First-principles data

According to r2SCAN, hexagonal BaCdPb (space group P6₃/mmc, #194) has a heat of formation of -0.6 eV atom⁻¹.

At the r2SCAN level, tetragonal YCuBC (space group P4/nmm, #129) shows a heat of formation of -0.5 eV atom⁻¹.

According to MACE-MPA-0+D3(BJ) (machine-learned potential), orthorhombic MgZnSnO₄ (space group Imma, #74) has a heat of formation of -2.1 eV atom⁻¹.

At the mBEEF level, tetragonal YHfZr₂ (space group P4/mmm, #123) shows a heat of formation of 0.2 eV atom⁻¹.

At the PBEsol level, monoclinic ordered Cd₀.₂₅Zn₀.₇₅S₀.₅Te₀.₅ (space group Pm, #6) shows a heat of formation of -0.5 eV atom⁻¹.

At the r2SCAN level, rhombohedral InGa₄AsBi₄ (space group R3m, #160) shows a heat of formation of -0.1 eV atom⁻¹.

At the PBEsol+D3(BJ) level, trigonal In₆NP₂As₃ (space group P3m1, #156) (remark: doubtful: it includes the strain energy of another functional's geometry) shows a heat of formation of 0.0 eV atom⁻¹.

At the SOGGA level, orthorhombic AgCu₂Sn (space group Amm2, #38) shows a heat of formation of 0.0 eV atom⁻¹.

According to optB86b-vdW, SnSi3Ge3C (space group Cm) (remark: doubtful: it includes the strain energy of another functional's geometry) has a heat of formation of 0.3 eV atom⁻¹.

At the r2SCAN level, tetragonal Na₃VO₈ (space group I4̄2m, #121) shows a heat of formation of -1.4 eV atom⁻¹.

At the optB86b-vdW level, tetragonal ordered Ti₀.₅Zr₀.₅Zn (space group P4/mmm, #123) shows a heat of formation of -0.3 eV atom⁻¹.

At the PET-OMat-S (machine-learned potential) level, rhombohedral YMn₂Zn (space group R3m, #160) shows a heat of formation of -0.1 eV atom⁻¹.

At the RPA@r2SCAN level, tetragonal Ti₂MoNi (space group P4/mmm, #123) shows a heat of formation of -0.2 eV atom⁻¹.

At the PBEsol level, trigonal CdBeSSe (space group P3m1, #156) shows a heat of formation of -0.7 eV atom⁻¹.

At the r2SCAN level, orthorhombic C₅Si₃ (space group Amm2, #38) shows a heat of formation of 0.8 eV atom⁻¹.

According to LDA, hexagonal Pd₃Ni₃Ge₂Si (space group P6̄2m, #189) (remark: doubtful: it includes the strain energy of another functional's geometry) has a heat of formation of -0.6 eV atom⁻¹.

According to PBEsol, tetragonal Pb₆CdSe₇ (space group I4/mmm, #139) has a heat of formation of -0.5 eV atom⁻¹.

According to PBEsol, Mg3AlGaS6 (space group R3m) has a heat of formation of -1.1 eV atom⁻¹.

According to PBEsol, orthorhombic W₃TiC₄ (space group Amm2, #38) has a heat of formation of -0.2 eV atom⁻¹.

According to PET-OMat-S (machine-learned potential), Ta2RhPd (space group P4/mmm) has a heat of formation of -0.4 eV atom⁻¹.

At the vdW-DF-cx level, V2S5 (space group P21/m) (remark: doubtful: it includes the strain energy of another functional's geometry) shows a heat of formation of -0.8 eV atom⁻¹.

At the RPA@r2SCAN level, hexagonal ordered Hf₀.₅Zr₀.₅B₂ (space group P6/mmm, #191) shows a heat of formation of -1.0 eV atom⁻¹.

According to PET-OMat-S (machine-learned potential), tetragonal CdSm₂Y (space group P4mm, #99) has a heat of formation of -0.2 eV atom⁻¹.

At the PBEsol level, tetragonal Hg₃WN₄ (space group I4̄2m, #121) shows a heat of formation of 0.5 eV atom⁻¹.

According to HSE06, Sn2SSeTe2 (space group P3m1) (remark: doubtful: it includes the strain energy of another functional's geometry) has a heat of formation of -0.1 eV atom⁻¹.

At the PBEsol level, cubic PbSe₂ (space group Fd3̄m, #227) shows a heat of formation of 0.0 eV atom⁻¹.

At the r2SCAN level, WNb2Mo3 (space group P4/mmm) shows a heat of formation of -0.1 eV atom⁻¹.

According to PBEsol, monoclinic In₂SSe₂ (space group Cm, #8) has a heat of formation of -0.5 eV atom⁻¹.

At the optB88-vdW level, Ge3C (space group P3m1) shows a heat of formation of 0.6 eV atom⁻¹.

According to LDA, cubic NbIrAgAl (space group F4̄3m, #216) has a heat of formation of -0.3 eV atom⁻¹.

At the RPA@r2SCAN level, cubic CsK₂As (space group Fm3̄m, #225) shows a heat of formation of -0.4 eV atom⁻¹.

According to PET-OMat-S (machine-learned potential), tetragonal Ni₂As (space group P4/nmm, #129) has a heat of formation of -0.2 eV atom⁻¹.